r²SCAN molecular dynamics predicts that the recoil ejection of NH from the surface of β-Si3N4(0001) with NH2 and NH coverages of 6.0 and 6.0 nm⁻² (single trajectory, recoil energy 11.26 eV, whole NH group kicked along the outward surface normal, 2 N–Si bonds to the surface, group's N atom 2.35 Å below the topmost atom, 1.50 nm² cell, 0 K) has a maximum slab-atom displacement d_max as the NH clears the surface of 1.33 Å.

r²SCAN molecular dynamics gives the recoil ejection of SiCl from the surface of (OH + H)/Si(100)-(2×1) (one pair per dimer, all OH on one side of the row, then OH → Cl at 3.4 nm⁻²) (10.19 eV center-of-mass recoil of SiCl along the outward normal, with its Si atom 1.95 Å below the highest atom and 3 Si-Si bonds to the substrate, cell area 1.18 nm², T = 0 K, one trajectory) a maximum slab-atom displacement d_max as the SiCl clears the surface of 1.04 Å.

r²SCAN molecular dynamics gives the recoil ejection of TiO from the surface of initially bare TiN(100), then modified (N replaced by 2 O: 1.4 per nm²) (kick along the outward normal to the group TiO as a whole, which has 4 Ti-N and 1 Ti-O bonds to the surface and whose Ti lies 1.65 Å below the highest atom, 0.71 nm² cell at 0 K, one trajectory after a recoil of 7.51 eV) a maximum slab-atom displacement d_max as the TiO clears the surface of 0.20 Å.

r²SCAN molecular dynamics gives the recoil ejection of NH2 from the surface of amorphous Si2N2O with 1.7 NH2, 3.4 OH and 3.4 NH per nm² (single 5.7 eV recoil event, entire NH2 fragment knocked perpendicularly away from the surface, initially held by 1 N–Si bond with its N atom 0.66 Å lower than the highest atom, lateral cell area 1.18 nm², 0 K) (remark: a learned potential made the glass) a maximum slab-atom displacement d_max as the NH2 clears the surface of 0.43 Å.